Calculated properties

formula  case  functional  remark  N 1s E_B(defective) − E_B(pristine) in the initial-state picture for an atom 1.5 Å from the defect centre [eV]  N 1s ΔBE (initial state, defective minus perfect crystal, 2-atom average at 2.2 Å from the defect center) [eV]  N 1s E_B(defective) − E_B(pristine) in the initial-state picture for an atom 3.2 Å from the defect centre [eV]  N 1s E_B(defective) − E_B(pristine) in the initial-state picture for an atom 3.6 Å from the defect centre [eV]  N 1s ΔBE (initial state, defective minus perfect crystal, 2-atom average at 4.2 Å from the defect center) [eV]  N 1s E_B(defective) − E_B(pristine) in the initial-state picture for an atom 4.3 Å from the defect centre [eV]
GaN (gallium nitride)  Be(Ga)-P(N) associate, defect charge of +1  r2SCAN meta-GGA  such values missed their lab check  1.26  -0.01  0.06  0.09  0.67  0.61